PET-OMat-S+D3(BJ) (machine-learned potential) run on monoclinic Sn2PtS2Se4 [No. 8] finished: enthalpy of formation = -0.43 eV per atom
PBE run on monoclinic ordered Nb0.25Ta0.75O2 [No. 10] finished: enthalpy of formation = -2.59 eV per atom
r²SCAN+D3(BJ) run on hexagonal ordered In0.5Ga0.5S0.5Se0.5 [No. 186] finished: enthalpy of formation = -0.70 eV per atom
PBEsol run on NaLi6Sc [R-3m] finished: enthalpy of formation = 0.15 eV per atom
PBE run on hexagonal Pd6SiGe2 [No. 174] (remark: doubtful: it includes the strain energy of another functional's geometry) finished: enthalpy of formation = -0.56 eV per atom
PBE run on BaSc2ZrO6 [Pmc21] (remark: doubtful: it includes the strain energy of another functional's geometry) finished: enthalpy of formation = -3.26 eV per atom
r²SCAN+D4 run on rhombohedral B12AsP [No. 160] finished: enthalpy of formation = -0.27 eV per atom
LDA run on hexagonal Ni3Sn (remark: doubtful: it includes the strain energy of another functional's geometry) finished: enthalpy of formation = -0.16 eV per atom [experiment: formation enthalpy -24.6 kcal/mol (MgCd3 type, 298 K)]